Simulation summary

## amorphous Ga$_{2}$O$_{3}$ (a-Ga$_{2}$O$_{3}$), Ga atom (bonded to 4 O at 1.84 to 1.89 Å), non-defective cell, melt-quench realization 5
r2SCAN with semicore states results
remark: such values missed their lab check; a learned potential made the glass
gallium-71 quadrupolar coupling C_Q: -15.0 MHz

## hydrogenated a-SiCN containing 21 atom % H (Si$_{46}$N$_{32}$C$_{26}$H$_{28}$ supercell), reaction Si-N + HCl → Si-Cl + H-N of one molecule with one Si-N bond, lowest obtained in a survey of bonds of the same type
r2SCAN on r2SCAN+rVV10 geometries results
remark: barely checked against measurements; the glass is a bond-switching model; this glass's gap and easiest reactions may be those of defects; probably about 0.2 eV too low, to judge by coupled cluster on molecules; the molecule may have easier ways to react; the attacked bond doesn't fully break
relative TS energy ΔE$_{TS}$ (w.r.t. the gas-phase reactant and guest-free glass): -0.11 eV

## the reactant complex of the gas-phase abstraction Zr(N(CH3)2)4 + CH3 → Zr(CH3NCH2)(N(CH3)2)3 + CH4, doublet
r2SCAN-D4//ωB97X-D3(BJ) results
remark: not checked against measurements
ΔH_298 with respect to the isolated reactants: -7.9 kJ mol⁻¹

## MoBr$_{2}$* → MoBr* + Br* on the Si-terminated Mo$_{5}$Si$_{3}$(110) surface
RPBE//rev-vdW-DF2 results
remark: this method puts whole depositions too far uphill
ΔE of reaction with adsorbates at infinite separation: 0.39 eV

## Ge(110):H with one H on every top-layer Ge atom, after uptake of 2.9 HCl per nm², reaction HCl(g) → HCl(surface, split or whole), 1.36 nm^2 surface supercell
RPA@PBEsol//r2SCAN+rVV10 results
remark: r2SCAN+rVV10 missed its lab check on metals; a rebuilt layer, which a real surface needn't reach
mean reaction energy between zero coverage and this coverage: -0.15 eV

## clean Ru(0001), band of the antisymmetric C-H stretch of CH3 bonded to three Ru (2 modes per cell) at the reacting site after the step OMe* → O* + CH3* (earlier: OMe is adsorbed alone), supercell cross-section 1.0 nm²
r2SCAN+rVV10 results
remark: such values missed their lab check in r2SCAN+rVV10; the product may have lower forms
harmonic freq. (intensity-weighted avg.): 2843 1/cm
fundamental frequency in the Morse oscillator model: 2699 1/cm
harmonic frequency with H replaced by D: 2099 1/cm

## dissociation of adsorbed Al(C$_{2}$H$_{5}$)$_{3}$F into adsorbed Al(C$_{2}$H$_{5}$)$_{3}$ and F on the Al/Ru-terminated RuAl(110) surface
rev-vdW-DF2 results
remark: this method puts whole depositions too far uphill; a bond is so stretched that an adsorbate may be little more than its pieces
ΔE of reaction with adsorbates at infinite separation: 0.26 eV

## GaP, $\mathrm{N_{P}}$-$\mathrm{H_{i}}$, charge +1, C3v symmetry, local vibrational mode: the 3rd highest of 4, 2-fold degenerate
RPBE at r2SCAN's lattice results
ω$_{harm}$ (64-site cell, 1 k-point): 446 1/cm

## elementary step H$_{2}$O$_{2}$_ad → 2 OH_ad on Rh(111) with a Cl precoverage of 6.0 × 10¹⁴ atoms/cm², cell cross-section 1.01 nm^2
harmonic transition-state theory on rev-vdW-DF2 results
remark: this method missed its lab check on clean surfaces' barriers; an adsorbed state may be short-lived; the saddle has no imaginary mode on a rigid slab; the saddle is mainly another motion than the bond's breaking
lg(k$_{fwd}$/s⁻¹) at 200 °C: 10.4
lg(k$_{fwd}$/s⁻¹) at 300 °C: 10.5
lg(k$_{fwd}$/s⁻¹) at 400 °C: 10.6

## heavily tantalum-doped β-Ga$_{2}$O$_{3}$ (C2/m) with dopants occupying 4.17% of the gallium sites (1.6×10²¹ atoms/cm³), uncharged dopants in a regular array, each next to 6 oxygen atoms, r2SCAN lattice as before doping, mirror-only site symmetry, SOC ignored
TASK on r2SCAN geometries results
remark: not checked against measurements; dopant states pin the Fermi level, so the carrier count is an estimate
change in VBM energy due to doping, with the host atom cores as reference: -0.079 eV
fraction of spectral weight preserved at the valence band edge: 95 %
fraction of the valence band edge state on tantalum: 0.0 %
E$_{v}$(minority spin) − E$_{v}$(majority spin): -0.001 eV
CBM shift upon doping, with host-core alignment: 0.048 eV
remaining spectral weight at the bottom of the conduction band: 73 %

## the reaction AlH2(N(CH3)3)* → AlH(N(CH3)3)* + H* on Pt(111)
harmonic transition-state theory on optB88-vdW//rev-vdW-DF2 results
remark: the same calculation in rev-vdW-DF2 missed its lab check on barriers; a pose with a barely broken bond is lower; the path may rise further; only an estimate, as no saddle converged
lg(k$_{fwd}$/s⁻¹) at 200 °C: 10.4
lg(k$_{fwd}$/s⁻¹) at 300 °C: 10.7
lg(k$_{fwd}$/s⁻¹) at 400 °C: 11.0
log₁₀(k_−1/s⁻¹), reverse step, per site with θ = 1 for each reacting adsorbate, T = 300 °C: -16.5

## amorphous multicomponent oxide with In, Ga and Zn cations in a mole ratio of 2:1:3, O atom (bonded to 1 Ga and 4 Zn; 2.72 Å from the defect) at an O vacancy holding one H (charge +1; as H on metal; the missing O was bonded to 1 In, 1 Ga and 2 Zn; nearest metals Zn at 1.8 Å, Zn at 1.9 Å, In at 2.2 Å, Ga at 2.3 Å and Zn at 3.4 Å)
r2SCAN results
remark: such values missed their lab check; a learned potential made the glass; the sign means little, as η is near 1
C_Q(¹⁷O): 1.14 MHz
asymmetry η$_{Q}$ of the quadrupole coupling tensor: 0.95

## amorphous multicomponent oxide with In, Ga and Zn cations in a mole ratio of 3:2:1, O atom (neighbours Ga at 1.95 Å (which has 3 O), In at 2.14 Å (5 O), In at 2.15 Å (6 O), In at 2.36 Å (6 O); 3.03 Å from the defect) at an O vacancy holding one H (charge +1; as H on metal; the missing O was bonded to 1 In, 1 Ga and 2 Zn; nearest metals Ga at 1.9 Å, Zn at 2.3 Å, In at 2.5 Å, Zn at 2.6 Å and Ga at 3.2 Å)
r2SCAN results
remark: not checked against measurements; a learned potential made the glass; includes a lasting rearrangement of the glass; without the cell's charged background, about 0.2 eV higher per unit of positive charge; with the core hole its sign may differ
O 1s XPS binding energy shift (initial-state approximation) referenced to the mean of all O sites in the defect-free film: 0.98 eV
O 1s binding energy shift in the initial-state approximation, relative to the same atom without the defect: 1.04 eV

## a 4-atom Al cluster on α-cristobalite SiO2(101) with 2.4 OSiMe3 and 2.4 OH per nm², unreacted with the surface
rev-vdW-DF2 results
remark: the same calculation in r2SCAN+rVV10 missed its lab check; may include a change of the surface itself; an atom lies within the surface; rests on an intact structure that is metastable against reacting with the surface; the flat form isn't level
ΔE(upright or heaped − flat-lying): -0.54 eV

## polar orthorhombic (Pca21) Hf0.75Zr0.25O2 with Sr on 6.25% of the cation sites and compensating vacancies on 3.12% of the O sites, stress-free, one quasi-random Hf23Zr7Sr2O62 cell, uniform polarization reversal with oxygen crossing the cation planes, through Pbcm
PBEsol results
remark: not checked against measurements
ferroelectric switching barrier: 135.7 meV per formula unit
total energy change on polarization reversal with the dopant configuration frozen: -2.6 meV per formula unit
spontaneous polarization P$_{s}$ (half the switched charge along c): 62.8 μC/cm²

## amorphous InGaZnO4 of low density (5.53 g/cm³), O atom (bonded to 4 In; 3.35 Å from the defect) at an O vacancy with one H 2.7 Å away (charge -1; as H on metal; the missing O was bonded to 2 In and 1 Zn; the metals nearest to the vacant site are Zn at 1.7 Å, In at 1.7 Å, In at 2.3 Å, Zn at 3.2 Å and In at 3.3 Å)
HSE06 on r2SCAN geometries results
remark: such values missed their lab check; a learned potential made the glass; metals trap two of the electrons, and in HSE06 such forms are almost never as stable as charge +1
C_Q(¹⁷O): -2.06 MHz

## amorphous Ga-Zn-O with Ga:Zn = 1:1, Ga atom (neighbours O at 1.81, 1.88, 1.89, 2.04 and 2.08 Å; nearest metal Ga at 2.87 Å; 4.92 Å from the defect) at an O vacancy holding one H (charge 0; as H on metal; the missing O was bonded to 2 Ga and 1 Zn; nearest metals Ga at 1.7 Å, Ga at 1.9 Å, Zn at 2.3 Å, Zn at 3.0 Å and Zn at 3.3 Å)
LAK on r2SCAN geometries results
remark: not checked against measurements; a learned potential made the glass; it may ionize in a larger cell; the isotropic part lacks core polarization; this form is never the stable one in HSE06
A$_{iso}$(⁶⁹Ga): 156 MHz
⁶⁹Ga principal HFCC (smallest in magnitude): 152 MHz
⁶⁹Ga hyperfine coupling A$_{yy}$ (intermediate-magnitude principal value): 152 MHz
largest-magnitude ⁶⁹Ga A-tensor principal component: 165 MHz

## tetragonal GeO$_{2}$, point defect $\mathrm{Tc_{Ge}}$, charge +1, spin 1, about C2h symmetry, nucleus: O with 3 Ge at 1.88 to 1.91 Å, 3.45 Å from the atom with the most spin, mean of 4 alike
r2SCAN on HSE06 geometries results
remark: the ground state is unsure; in a test radical the isotropic part was over 25% off the all-electron value
¹⁷O isotropic hyperfine coupling constant: -4.49 MHz
A$_{dip}$(¹⁷O) (A∥ = A$_{iso}$ + 2A_dip): -0.69 MHz

## N$_{3}$Nb$_{4}$ (I4/mmm), point defect $\mathrm{Au_{Nb}}$, lowest of the nonequivalent sites, elemental-reference or zero-vacancy-energy bounds for the rich limits, equilibrium with other compounds disregarded
RPBE on r2SCAN geometries results
remark: not checked against measurements
solution energy of Au under Nb-rich conditions, relative to bulk Au: 3.39 eV
solution energy of Au under N-rich conditions, relative to bulk Au: 2.02 eV

## unterminated 4H-SiC(11-20) surface, O atom (bonded to H and C, and to Si of the surface) of intact adsorbed EtOH, adsorbed at a surface density of 0.93 × 10¹⁴ per cm²
PBEsol ΔSCF on r2SCAN+rVV10 geometries results
remark: at best metastable, as a reacted form is lower
O 1s BE (vs. E$_{vac}$ of the adsorbate-free surface, one-point calibration to experiment): 539.14 eV

## initially bare Ag(100), after adsorbing 6.0 F per nm², removal of one surface atom as Ag(g), 1.33 nm² cell
RPBE//r2SCAN+rVV10 results
remark: not checked against measurements; an upper bound
lowest removal energy found among the sites, with any ligands supplied by the surface: 2.09 eV

## AlN, $\mathrm{Sc_{Al}}$-$\mathrm{H_{i}}$, ground-state structure at each charge state q
r2SCAN results
remark: not checked against measurements
relaxation volume of the defect with charge -1, electron chemical potential at the VBM: 10.6 Å^3
relaxation volume (charge state -1, electron reservoir at the CBM): 3.9 Å^3
strain derivative of the defect formation energy, dE_f/dε, for biaxial tension in the (001) plane, q = -1, E$_{F}$ at the VBM: -304 meV/%
lowest slope of formation energy vs. tensile strain among defect orientations, uniaxial stress along [100], charge -1, Fermi level at the valence band maximum: -118 meV/%
strain coefficient of the formation energy (tension positive) for uniaxial loading along [100] with free lateral relaxation, most positive over orientations, charge -1, Fermi level at E$_{V}$: -90 meV/%

## reaction MoCp(CO)2(NO)* + O* → MoCp(CO)(NO)* + CO2* on Mo(111)
harmonic transition-state theory on RPBE//rev-vdW-DF2 results
remark: a much lower path may exist; the path's real top is probably higher; only an estimate, as no saddle converged
log₁₀(k_−1/s⁻¹), reverse step, per site with θ = 1 for each reacting adsorbate, T = 300 °C: -13.6

## the reaction Al(CH3)3* → Al(CH3)2* + CH3* on Al/Ni-terminated NiAl(110) precovered with 5.3 CH3 per nm², 0.94 nm² cell
r2SCAN+rVV10//rev-vdW-DF2 results
remark: this method puts whole depositions too far uphill
ΔE of reaction with adsorbates at infinite separation: -0.36 eV

## gaseous Mn(OH)(Me-amd), name: (N,N'-dimethylacetamidinato)(hydroxo)manganese
B2GP-PLYP-D3(BJ)//ωB97X-D3(BJ) results
remark: not checked against measurements
vertical IP: 7.73 eV
adiabatic ionization energy (AIE): 7.30 eV
adiabatic EA: -0.11 eV
anion VDE: 0.15 eV

## Be-doped GaAlAs$_{2}$ (P-4m2, 6.25% of Ga sites substituted, 6.8×10²⁰ cm⁻³), neutral dopants arranged periodically in an ordered alloy, fixed undoped r2SCAN cell, without spin-orbit interaction
TASK on r2SCAN geometries results
remark: not checked against measurements
VBM position above E$_{F}$ in the charged, jellium-compensated undoped cell with the same hole count: 0.192 eV

## monolayer of SnS-type SiS containing an uncharged 180° domain wall, initial guess with the wall lying between two rows, two walls every 10 cells
LDA results
remark: not checked against measurements; the wall may be at a saddle, and functionals differ widely
domain-wall energy per unit length (negative when stripes are favoured): 212.11 meV/Å
DW width, steepest-gradient estimate between rows: 3.8 Å
polar displacement ratio u$_{max}$/u$_{0}$ (peak between walls over uniform layer): 1.02

## subsurface nitrogen occupying an interstitial position in Si-terminated ZrSi$_{2}$(021), axes c < a < b, the most weakly bound atom of an adsorbed layer of 9.8 N atoms/nm² (6 per cell), with the others left on the surface, most stable site 2.58 to 5.16 Å deep
r2SCAN+rVV10 on rescaled rev-vdW-DF2 geometries results
remark: the same calculation in rev-vdW-DF2 missed its lab check on pure metals; the layer reconstructs the surface, and other reconstructions may be lower
E − E(N on surface): 2.06 eV

## adsorbate-free (100) surface of Si$_{0.5}$Ge$_{0.5}$ with p(2×2)-ordered tilted dimers, F atom (bonded to Si of the surface) of reacted WF6 (split into F5W (on Ge and Si) and F (on Si)), adsorbed at a surface density of 0.82 × 10¹⁴ per cm²
HSE06 ΔSCF on r2SCAN+rVV10 geometries results
remark: its lab check passed, but had no case like this; one random arrangement of the alloy; other products may be lower; less sure, as electrons probably drifted into a level that the hole pulls down
F 1s BE (vs. E$_{vac}$ of the adsorbate-free surface, one-point calibration to experiment): 690.13 eV

## polar Pca2₁ phase of HfO$_{2}$ with 6.25 cat.% Sn, in-plane lattice fixed to the polar phase's (001) plane at -2% biaxial strain, most stable orientation of this phase, one Hf$_{30}$Sn$_{2}$O$_{64}$ special quasirandom structure
r2SCAN+rVV10 results
remark: not checked against measurements
shortest pseudocubic lattice parameter: 4.915 Å
intermediate pseudocubic lattice parameter: 5.130 Å
max(a$_{pc}$, b$_{pc}$, c$_{pc}$): 5.253 Å

## Ti2CN (I41/amd), Be on N's site, an ordered alloy
optB86b-vdW on r2SCAN geometries results
remark: not checked against measurements
dissolution energy of Be with bulk Be and N$_{2}$ as reference states: 5.13 eV

## GaN, point defect $\mathrm{La_{Ga}}$, q = +1, S = 1/2, n$_{def}$ = 1 × 10²⁰ cm⁻³, no scattering by free electrons or holes
PBEsol (partly with r2SCAN force constants) + T-matrix and Boltzmann transport results
remark: the same calculation in r2SCAN missed its lab check on dopants that give free carriers; leaves out scattering by the defect's spin or reorientation; rough, as its electronic state depends on the k-points; sensitive to a small gap between the defect's levels
average mass-only phonon-defect scattering rate at 1 THz: 0.052 ns⁻¹
average mass-only phonon-defect scattering rate at 1.5 THz: 0.31 ns⁻¹
average mass-only phonon-defect scattering rate at 2 THz: 1.2 ns⁻¹
average mass-only phonon-defect scattering rate at 3 THz: 16 ns⁻¹
average mass-only phonon-defect scattering rate at 4 THz: 65 ns⁻¹
average mass-only phonon-defect scattering rate at 6 THz: 24 ns⁻¹